First-principles data

1. Hf4P (Pm-3m): DFT-LDA volume 21.5 Å³ per atom
2. AlPt2Sc (No. 194): TM volume 16.8 Å³ per atom
3. Au4Si (No. 121), -4.5% [110] uniaxial strain: r²SCAN+D3(BJ) volume 17.5 Å³ per atom
4. Ni2PdRu (No. 123): HISS (remark: doubtful: a missing or small moment may come from starting with too little spin, or none) volume 12.2 Å³ per atom
5. AuPdHf2 (No. 225): PET-OMat-S (machine-learned potential) volume 19.0 Å³ per atom
6. LaPd2Ga (R-3m): DFT (PBEsol) volume 20.1 Å³ per atom
7. PbSn7O12 (No. 1): DFT (PBEsol) volume 14.2 Å³ per atom
8. antiperovskite MgCo3C: hybrid DFT (HSE06) (remark: doubtful) volume 11.6 Å³ per atom
9. ZrTi3Si4 (Cm): vdW-DF-cx volume 15.4 Å³ per atom
10. LiAlS2O8 (C2/m): MS-PBEl (remark: doubtful: it relaxed to a cell whose proportions differ from the given one's by over 8%) volume 12.0 Å³ per atom
11. Cd2Be2SSe3 (P3m1): rMS-RPBEl volume 22.4 Å³ per atom
12. Sn2PbSSe2 (No. 164): DFT (r2SCAN) volume 27.0 Å³ per atom
13. CdAg2SiS2Se2 (No. 42): DFT (PBEsol) volume 23.2 Å³ per atom
14. H3OBr (No. 160): HSE06+D3 volume 13.7 Å³ per atom
15. AlYLaAg (No. 216): MACE-MPA-0 (machine-learned potential) volume 26.1 Å³ per atom
16. ZnCs4Sb2 (No. 166): hybrid DFT (HSE06) volume 54.1 Å³ per atom